Relaxed structures from a DFT study of atomic H adsorbed on Si-terminated tetragonal MoSi2(112) precovered with 7.3 H per nm²

They can include metastable forms and reference structures, such as a clean host or a free molecule. Learned potentials proposed many of the starting structures, and made any amorphous part.

A slab (H12Mo32Si80), relaxed in rev-vdW-DF2 with the first 64 atoms held:
124
Lattice="12.8556 0 0 -0.0108 12.8556 0 0 0 22.5" pbc="T T F"
Si 0.033 0.033 6
Si 6.461 0.033 6
Si 3.244 3.247 6
Si 9.672 3.247 6
Si 0.028 6.461 6
Si 6.456 6.461 6
Si 3.239 9.675 6
Si 9.667 9.675 6
Si 4.03 0.817 6.673
Si 10.458 0.817 6.673
Si 0.814 4.031 6.673
Si 7.242 4.031 6.673
Si 4.025 7.245 6.673
Si 10.453 7.245 6.673
Si 0.808 10.459 6.673
Si 7.236 10.459 6.673
Mo 1.63 1.631 7.321
Mo 8.058 1.631 7.321
Mo 4.841 4.845 7.321
Mo 11.269 4.845 7.321
Mo 1.624 8.059 7.321
Mo 8.052 8.059 7.321
Mo 4.836 11.273 7.321
Mo 11.263 11.273 7.321
Si 5.657 2.445 7.968
Si 12.085 2.445 7.968
Si 2.44 5.659 7.968
Si 8.868 5.659 7.968
Si 5.652 8.873 7.968
Si 12.079 8.873 7.968
Si 2.435 12.087 7.968
Si 8.863 12.087 7.968
Si 0.015 0.015 8.641
Si 6.443 0.015 8.641
Si 3.226 3.229 8.641
Si 9.654 3.229 8.641
Si 0.01 6.443 8.641
Si 6.438 6.443 8.641
Si 3.221 9.657 8.641
Si 9.649 9.657 8.641
Mo 4.042 0.829 9.289
Mo 10.47 0.829 9.289
Mo 0.826 4.043 9.289
Mo 7.253 4.043 9.289
Mo 4.037 7.257 9.289
Mo 10.465 7.257 9.289
Mo 0.82 10.471 9.289
Mo 7.248 10.471 9.289
Si 1.642 1.643 9.937
Si 8.069 1.643 9.937
Si 4.853 4.857 9.937
Si 11.281 4.857 9.937
Si 1.636 8.071 9.937
Si 8.064 8.071 9.937
Si 4.847 11.285 9.937
Si 11.275 11.285 9.937
Si 5.639 2.427 10.609
Si 12.066 2.427 10.609
Si 2.422 5.641 10.609
Si 8.85 5.641 10.609
Si 5.633 8.855 10.609
Si 12.061 8.855 10.609
Si 2.417 12.069 10.609
Si 8.845 12.069 10.609
Mo 0.029 0.004 11.264
Mo 6.437 0.009 11.255
Mo 3.22 3.239 11.263
Mo 9.646 3.246 11.263
Mo 0.018 6.45 11.277
Mo 6.445 6.44 11.259
Mo 9.666 9.646 11.263
Mo 3.208 9.668 11.268
Si 4.026 0.81 11.875
Si 10.446 0.808 11.87
Si 0.806 4.034 11.873
Si 7.242 4.024 11.873
Si 4.027 7.229 11.877
Si 10.434 7.253 11.893
Si 0.812 10.451 11.882
Si 7.229 10.451 11.869
Si 1.623 1.634 12.72
Si 4.848 4.836 12.736
Si 11.263 4.822 12.74
Si 1.622 8.065 12.74
Si 8.052 1.641 12.769
Si 8.048 8.059 12.752
Si 4.851 11.261 12.757
Si 11.244 11.279 12.756
Mo 5.625 2.414 13.114
Mo 12.051 2.411 13.123
Mo 5.623 8.845 13.119
Mo 8.832 12.059 13.121
Mo 2.418 5.617 13.219
Mo 8.825 5.624 13.213
Mo 12.051 8.838 13.208
Mo 2.399 12.069 13.219
Si 6.5 0.014 13.846
Si 12.83 0.088 13.843
Si 3.276 3.198 13.846
Si 0.058 6.389 13.843
Si 6.405 6.49 13.847
Si 3.222 9.699 13.848
Si 9.659 3.255 13.863
Si 9.669 9.667 13.857
Si 4.127 0.68 14.489
Si 10.265 0.899 14.478
Si 0.93 3.749 14.479
Si 7 4.12 14.477
Si 10.641 6.961 14.505
Si 3.816 7.394 14.497
Si 7.324 10.294 14.467
Si 0.542 10.618 14.49
H 2.85 5.816 14.911
H 9.042 6.081 14.899
H 12.5 8.974 14.9
H 2.575 12.478 14.915
H 4.178 0.763 15.989
H 10.37 0.869 15.984
H 0.955 3.811 15.986
H 7.045 4.16 15.985
H 10.682 7.085 16
H 3.911 7.442 15.996
H 7.285 10.332 15.975
H 0.628 10.677 15.987
